Task: estimate the r2SCAN+SOC + Boltzmann transport with a constant relaxation time result for Ca5Au4 (P21/c) (r2SCAN structure, axes c < a < b) (remark: the same calculation in r2SCAN missed its lab check on Hall coefficients for a constant mean free path).
Answer: ordinary ⟨R_H⟩ (295 K, B → 0, orientation average) -2.92 ×10⁻¹⁰ m³/C

Q: What does r2SCAN+rVV10 give for a (100) slab in vacuum with 8 cation layers cleaved from bulk rock-salt AlN (space group Fm-3m) (bare) (remark: not checked against measurements; the k-mesh can miss a band edge)?
A: The IP (average of both sides) is 4.91 eV, the electron affinity E_vac − E_C (avg. of both sides) is 1.12 eV and the computed bandgap (counting any surface states) is 3.79 eV.